First-principles data

Q: What does r2SCAN give for ordered Sn1.5Ge1.5N4 (R-3m)?
A: The bulk modulus is 209 GPa.

Task: estimate the r2SCAN result for TaCo (Pnma).
Answer: bulk modulus 210 GPa

Q: What does r2SCAN+U give for LaBi8Fe7(BO3)16 (P-1)?
A: The bulk modulus is 133 GPa.

Task: estimate the r2SCAN result for LiMgHf2B6 (P2_1/m).
Answer: bulk modulus 121 GPa

Task: estimate the r2SCAN result for Ga2Ti2O7 (P2_1/c).
Answer: bulk modulus 87 GPa

Task: estimate the r2SCAN result for RaMg2As2 (P-3m1).
Answer: bulk modulus 47 GPa

Task: estimate the r2SCAN result for HoGaPO (P63/mmc).
Answer: bulk modulus 107 GPa

Q: What does r2SCAN give for DyPdCu4 (F-43m)?
A: The bulk modulus is 135 GPa.

Task: estimate the r2SCAN result for Mg2Cr8Pd9Pt4Ag (P4/mmm).
Answer: bulk modulus 153 GPa

Q: What does r2SCAN give for Hf11Mn2Os8Ir3 (P-3m1)?
A: The bulk modulus is 225 GPa.

Task: estimate the r2SCAN+rVV10 result for AuO2 (Pnma).
Answer: bulk modulus 111 GPa

Q: What does r2SCAN give for CsSn2Ge3 (C2/m)?
A: The bulk modulus is 39 GPa.